DFT results

binary-encounter-Bethe (BEB) theory on Hartree-Fock orbitals with an ωB97M-V threshold predicts that gaseous Mo(CNMe) (name: (methyl isocyanide)molybdenum) (remark: not checked against measurements; Hartree-Fock's electronic state may differ from DFT's; a ground state's spin is unsure) has a peak total electron-impact ionization cross section of 12.8 Å² and an electron energy at the peak of the ionization cross section of 68 eV. binary-encounter-Bethe (BEB) theory on Hartree-Fock orbitals with an ωB97M-V threshold predicts that gaseous TiHF2 (name: difluorohydridotitanium) (remark: not checked against measurements; Hartree-Fock's electronic state may differ from DFT's) has a peak total electron-impact ionization cross section of 5.47 Å² and an electron energy at the peak of the ionization cross section of 102 eV. binary-encounter-Bethe (BEB) theory on Hartree-Fock orbitals with an ωB97M-V threshold predicts that gaseous ScOF (name: fluorooxoscandium) (remark: not checked against measurements; Hartree-Fock's electronic state may differ from DFT's) has a peak total electron-impact ionization cross section of 6.57 Å² and an electron energy at the peak of the ionization cross section of 92 eV. binary-encounter-Bethe (BEB) theory on Hartree-Fock orbitals with an ωB97M-V threshold predicts that gaseous InCl3(PH3) (name: trichloro(phosphine)indium) (remark: not checked against measurements) has a peak total electron-impact ionization cross section of 17.0 Å² and an electron energy at the peak of the ionization cross section of 71 eV. binary-encounter-Bethe (BEB) theory on Hartree-Fock orbitals with an ωB97M-V threshold predicts that gaseous Mo(CO)4(PMe3) (name: tetracarbonyl(trimethylphosphine)molybdenum) (remark: not checked against measurements; Hartree-Fock's electronic state may differ from DFT's) has a peak total electron-impact ionization cross section of 27.9 Å² and an electron energy at the peak of the ionization cross section of 80 eV. binary-encounter-Bethe (BEB) theory on Hartree-Fock orbitals with an ωB97M-V threshold gives gaseous GaCl(OH2) (name: aquachlorogallium) (remark: not checked against measurements) a peak total electron-impact ionization cross section of 8.77 Å² and an electron energy at the peak of the ionization cross section of 72 eV. binary-encounter-Bethe (BEB) theory on Hartree-Fock orbitals with an ωB97M-V threshold predicts that gaseous ZrCl3(NEtMe) (name: trichloro(ethylmethylamido)zirconium) (remark: not checked against measurements; Hartree-Fock's electronic state may differ from DFT's) has a peak total electron-impact ionization cross section of 22.3 Å² and an electron energy at the peak of the ionization cross section of 75 eV. binary-encounter-Bethe (BEB) theory on Hartree-Fock orbitals with an ωB97M-V threshold predicts that gaseous Fe(CO)2 (name: dicarbonyliron) (remark: not checked against measurements; Hartree-Fock's electronic state may differ from DFT's) has a peak total electron-impact ionization cross section of 8.63 Å² and an electron energy at the peak of the ionization cross section of 92 eV. binary-encounter-Bethe (BEB) theory on Hartree-Fock orbitals with an ωB97M-V threshold predicts that gaseous TaF4(NHMe) (name: tetrafluoro(methylamido)tantalum) (remark: not checked against measurements; Hartree-Fock's electronic state may differ from DFT's) has a peak total electron-impact ionization cross section of 11.4 Å² and an electron energy at the peak of the ionization cross section of 106 eV. binary-encounter-Bethe (BEB) theory on Hartree-Fock orbitals with an ωB97M-V threshold gives gaseous GaMe2(OSiMe3) (name: dimethyl(trimethylsiloxo)gallium) (remark: not checked against measurements) a peak total electron-impact ionization cross section of 21.7 Å² and an electron energy at the peak of the ionization cross section of 76 eV. binary-encounter-Bethe (BEB) theory on Hartree-Fock orbitals with an ωB97M-V threshold predicts that gaseous TaF5(PMe3) (name: pentafluoro(trimethylphosphine)tantalum) (remark: not checked against measurements; Hartree-Fock's electronic state may differ from DFT's) has a peak total electron-impact ionization cross section of 18.2 Å² and an electron energy at the peak of the ionization cross section of 97 eV. binary-encounter-Bethe (BEB) theory on Hartree-Fock orbitals with an ωB97M-V threshold predicts that gaseous IrH(chd) (name: (1,3-cyclohexadiene)hydridoiridium) (remark: not checked against measurements; Hartree-Fock's electronic state may differ from DFT's) has a peak total electron-impact ionization cross section of 20.9 Å² and an electron energy at the peak of the ionization cross section of 72 eV.